First-principles data

| Crystal | Space group | Case | Functional | Remark | Surface energy [J/m^2] | measured |
|---|---|---|---|---|---|---|
| AlBN₂ | R3m | (112̄0) surface plane, d_slab = 8.6 Å | DFT (PBEsol) | doubtful: it includes the strain energy of another functional's geometry | 1.34 | - |
| Bi₄AuSn₄Cu | C2 | (100) surface plane, d_slab = 6.6 Å | DFT (PBE) | - | 0.31 | - |
| PbSi9 | R3m | (11-20) surface, 5.9 Å film | MACE-MPA-0 (machine-learned potential) | - | 1.00 | - |
| NiAl2 | P-3m1 | (11-20) surface, 4.2 Å film | DFT (PBEsol) | - | 1.64 | - |
| Al₄CuRu | I422 | (100) surface plane, d_slab = 8.9 Å | PET-MAD-S 1.6 (machine-learned potential) | - | 2.00 | - |
| IrRu | P4/mmm | (110) surface plane, d_slab = 5.7 Å | MACE-MPA-0 (machine-learned potential) | - | 3.02 | - |
| bcc iron | - | (110) surface plane, d_slab = 22.0 Å | EAM (force field) | - | 1.43 | Fe (bcc, Im-3m): mean surface energy 2.1 J/m² |
| nickel trialuminide (NiAl₃) | C2/m | (010) surface plane, d_slab = 4.2 Å | DFT (PBEsol) | - | 1.44 | - |
| HfSiC₂ | R3m | (112̄0) surface plane, d_slab = 9.8 Å | DFT (PBEsol) | - | 1.55 | - |
| ZrGa2-type Al₂Ti | - | (010) surface plane, d_slab = 6.0 Å | DFT (PBEsol) | - | 1.75 | - |
| NiCuAl | Imm2 | (010) surface, 6.6 Å film | PET-OMat-S (machine-learned potential) | - | 1.91 | - |
| In3GaTe2Se2 | C2 | (100) surface, 4.1 Å film | DFT (r2SCAN) | - | 0.18 | - |
| ZrHfSi₂ | Pmc2₁ | (010) surface plane, d_slab = 10.5 Å | PET-OMat-S (machine-learned potential) | - | 2.14 | - |
| TaNbAsP | Imm2 | (010) surface, 6.8 Å film | SevenNet-l3i5 (machine-learned potential) | - | 2.12 | - |
| Pt3S2Se4 | C2/m | (010) surface, 5.6 Å film | DFT (LDA) | doubtful: it includes the strain energy of another functional's geometry | 1.29 | - |
| rutile vanadium dioxide | - | (001) surface plane, d_slab = 5.7 Å | DFT (PBE) | - | 0.97 | - |